First-principles data

With r²SCAN+rVV10//rev-vdW-DF2, we obtain for a SiH3CH3 adsorbate on Si-terminated NiSi2(111) bearing 9.5 Cl atoms nm⁻² (simulation cell of 1.15 nm² in the surface plane) (remark: the same calculation in rev-vdW-DF2 missed its lab check on clean surfaces; the surface itself rearranges) a chemisorption or physisorption energy (negative if bound) of -0.24 eV and an adsorption energy penalty vs. the clean surface (positive = weaker binding) of 0.04 eV.
Calculations on SiMe3(NMe2) adsorbed on Si(111), with one OH on each top Si atom (coverage 0.87 per nm², intact) with rev-vdW-DF2//r²SCAN+rVV10 (remark: not checked against measurements; an idealized termination) yield an E_slab+ads − E_slab − E_ads,free of -0.73 eV.
Calculations on HCOOH adsorbed on the Rh(111) surface with 1.3 preadsorbed Cp ligands per nm² (simulation cell of 1.57 nm² in the surface plane) with RPBE//rev-vdW-DF2 (remark: the same calculation in rev-vdW-DF2 missed its lab check on clean surfaces) yield a chemisorption or physisorption energy (negative if bound) of -0.03 eV.
With RPBE//rev-vdW-DF2, we obtain for atomic Cl adsorbed on Si-terminated Mo3Si(110) precovered with 8.9 Cl per nm² (1.35 nm² cell) (remark: the same calculation in rev-vdW-DF2 missed its lab check on clean surfaces; the layer rearranges into a higher form than its reference, and a lower one may exist) a chemisorption or physisorption energy (negative if bound) of -1.27 eV and an adsorption energy penalty vs. the clean surface (positive = weaker binding) of 1.60 eV.
With RPBE-D3//r²SCAN+rVV10, we obtain for HNMe2 adsorbed on GaN(10-10), with one OH on each top Ga and one H on each top N (not dissociated, surface concentration 1.01E14 cm-2) (remark: not checked against measurements) an E_slab+ads − E_slab − E_ads,free of -0.65 eV.
Calculations on HCHO on Ru(0001) with 2.9 preadsorbed CH2CHCH2 per nm² (simulation cell of 1.02 nm² in the surface plane) with RPBE//rev-vdW-DF2 (remark: the same calculation in rev-vdW-DF2 missed its lab check on clean surfaces) yield a chemisorption or physisorption energy (negative if bound) of -0.42 eV and an adsorption energy penalty vs. the clean surface (positive = weaker binding) of 0.17 eV.
With r²SCAN+rVV10, we obtain for AsH3 on the fluorinated (001) surface of monoclinic HfO2 carrying 7.6 bridging F atoms per nm² (not dissociated, surface concentration 0.95E14 cm-2) (remark: not checked against measurements; one of several forms of this termination; the surface is metastable, as it has a lower form) an E_slab+ads − E_slab − E_ads,free of -0.74 eV.
Calculations on ZnEt2 adsorbed on β-Si3N4(0001) with 6.0 Si-H and 6.0 NH per nm² (coverage 0.67 per nm², intact) with RPBE-D3//r²SCAN+rVV10 (remark: not checked against measurements) yield an E_slab+ads − E_slab − E_ads,free of -0.68 eV.
Calculations on SiCl3OCH(CH2N(CH3)2)(CH3)* on NiSi(010), Ni/Si termination, axis setting b < a < c with rev-vdW-DF2 (remark: this method missed its lab check; the surface itself rearranges) yield a chemisorption or physisorption energy (negative if bound) of -1.42 eV and a formation energy (against CH4(g), NH3(g), H2O(g), SiH4(g), HCl(g) and H2(g)) of -0.25 eV.
Calculations on AlN(0001) with OH on three of every four top Al atoms and H2O on the fourth, with adsorbed WF6 (not dissociated, surface concentration 1.00E14 cm-2) with HSE06-D3//r²SCAN+rVV10 (remark: not checked against measurements; the slab has an unscreened polarization field; the surface is metastable, as it has a lower form; a bond of the surface opens) yield an E_slab+ads − E_slab − E_ads,free of -1.78 eV.
With r²SCAN+rVV10, we obtain for W(CO)6 adsorbate on 4H-SiC(0001) with a complete Si–H termination layer (not dissociated, surface concentration 1.02E14 cm-2) (remark: not checked against measurements) an E_slab+ads − E_slab − E_ads,free of -0.30 eV.
With HSE06-D3//r²SCAN+rVV10, we obtain for SiMe3(NHSiMe3) adsorbed on fluorinated anatase TiO2(101), with 5.2 terminal F and 5.2 bridging F per nm² (not dissociated, surface concentration 0.86E14 cm-2) (remark: not checked against measurements; the program warned about an electronic state; the gap nearly closes, so it's sensitive to the cell and method) an E_slab+ads − E_slab − E_ads,free of -0.67 eV.
Calculations on NF3 on the 2×1 Ge(100) surface, each dimer half OH- and half H-terminated, with the OH ends all on one side of the row (not dissociated, surface concentration 0.78E14 cm-2) with r²SCAN+rVV10 (remark: not checked against measurements; at best metastable, as a reacted form is lower in r2SCAN+rVV10) yield an E_slab+ads − E_slab − E_ads,free of -0.26 eV.
With r²SCAN+rVV10//rev-vdW-DF2, we obtain for AlF(N(CH3)2)2 adsorbed on the mixed Al–Ru termination of RuAl(110) (remark: the same calculation in rev-vdW-DF2 missed its lab check; the slab's lower magnetic state isn't used) a chemisorption or physisorption energy (negative if bound) of -3.26 eV and a ΔE_form, energy zero set by solid Al and CH4, NH3, HF and H2 gases of -0.81 eV.
Calculations on SiCl4 adsorbed on Si-terminated CoSi2(111) precovered with 2.7 Me-amd per nm² (1.49 nm² cell, Me-amd: N,N'-dimethylacetamidinate) with rev-vdW-DF2 (remark: this method missed its lab check on clean surfaces; the layer has a lower arrangement that the search missed) yield a chemisorption or physisorption energy (negative if bound) of -0.77 eV.
Calculations on Mo(PhEt)2 adsorbed on Mo(110) precovered with 4.6 NH per nm² (1.75 nm² cell, PhEt: ethylbenzene) with RPBE//rev-vdW-DF2 (remark: the same calculation in rev-vdW-DF2 missed its lab check on clean surfaces) yield a chemisorption or physisorption energy (negative if bound) of 1.16 eV and an adsorption energy penalty vs. the clean surface (positive = weaker binding) of 0.95 eV.